The (201) surface of LaHfTaO6 (P212121) (against: GaAs) was studied in band alignment (HSE06, as a correction to r2SCAN), where its HSE06 conduction band offset relative to GaAs equals 2.46 eV, its HSE06 valence band offset (hole barrier) from GaAs equals 1.85 eV and its HSE06 barrier min(Φe, Φh) for injection from GaAs at the most stable surface equals 1.85 eV.